Computed values

r2SCAN+rVV10 gives the etch step Br2(g) → Br (held as an anion, near the surface but with no covalent bond to it) + Br (on the site's own Si and its neighbour Si), with the surface's Si-Si (the named bond) parted (the first reaction of Br2 near the Si-Si chain bond of (*Si)(*SiH)SiBr2; once the site has reacted with 1 HBr) on H/Si(110) at a coverage of one H on every top-layer Si atom (cell area 1.25 nm²) a Br-Br distance at the transition state (a bond that the reaction breaks) of 2.48 Å.